Computed values

SrPd3O4 (space group Pm-3n)
functional: GGA-PBE
net magnetic moment μ: 0.00 Bohr magnetons per atom

SrBiO2Cl (space group I4_1/amd)
functional: r2SCAN+rVV10
D_calc: 6.06 g/cm^3
decomposition energy (negative if stable): 34 meV atom⁻¹
cohesive energy of the solid: 4.56 eV/atom

RaZnSbAs (space group P4/nmm)
functional: r²SCAN
D_calc: 7.00 g/cm^3
decomposition energy (negative if stable): 26 meV atom⁻¹
cohesive energy of the solid: 2.85 eV/atom
electronic DOS g(EF): 0.12 per eV per atom

SrPb3S4 (space group Pm-3m)
functional: r2SCAN with spin-orbit coupling
r2SCAN valence-band split-off energy: 0.008 eV
r²SCAN spin-splitting energy ΔE at the VBM: 0.000 meV
r2SCAN-calculated Rashba SOC parameter α of the VB edge: 0.00 eV Å
conduction-band-edge spin splitting calculated with r²SCAN: 0.000 meV
r2SCAN Rashba coefficient αR at the CBM: 0.00 eV Å

NaLiMgO2 (space group P3m1)
functional: HSE
calculated smallest direct gap: 4.64 eV

Al3PSe3 (space group Amm2)
functional: r²SCAN
D_calc: 3.54 g/cm^3
cohesive energy of the solid: 4.03 eV/atom

B2CO5 (space group C2), no spin
functional: GGA-PBE
atomic volume: 11.4 Å³ per atom

niobium dioxide fluoride (NbO2F) (space group P3m1)
functional: r²SCAN
net magnetic moment μ: 0.00 Bohr magnetons per atom